DFT results

Zn11Mn3 in Immm, biaxially strained by -1% in the (001) plane by optPBE-vdW -> density of states within about 0.4 eV of the Fermi level 0.515 states/eV per atom, spin polarisation near the Fermi level -27.76 %, largest spin moment on one atom 3.139 μB
PtTi2Zr in Ama2 by r²SCAN+rVV10 -> energy of formation -0.63 eV/atom
TiZrPb2O6 in P4/mmm by DFT-r2SCAN -> calculated smallest direct gap 2.032 eV
Cd2SeTe in P3m1 by DFT-HSE06 -> lattice constant a 4.492 Å, lattice constant c 7.350 Å, density 5.577 g/cm³, mean distance to the nearest neighbour 2.708 Å